First-principles data

We ran r2SCAN on CaAuSb in P63mc and found that its D_calc is 7.90 g/cm3, its signed distance to the hull of all other phases (positive above) is -105 meV atom⁻¹, its cohesive energy per atom is 3.61 eV per atom and its DOS at EF is 0.02 per eV per atom. When GeAsTe in P-3m1 is calculated with vdW-DF3-opt2, the D_calc is 5.98 g/cm3, the signed distance to the hull of all other phases (positive above) is 17 meV atom⁻¹ and the DOS at EF is 0.06 per eV per atom. When Bi2SrS4 in R-3m is calculated with r2SCAN, the D_calc is 5.48 g/cm3, the signed distance to the hull of all other phases (positive above) is 57 meV atom⁻¹ and the cohesive energy per atom is 3.56 eV per atom. We ran r2SCAN+rVV10 on Zr3ThSe6 in C2/m and found that its D_calc is 6.46 g/cm3, its signed distance to the hull of all other phases (positive above) is 48 meV atom⁻¹, its cohesive energy per atom is 5.73 eV per atom and its DOS at EF is 0.62 per eV per atom.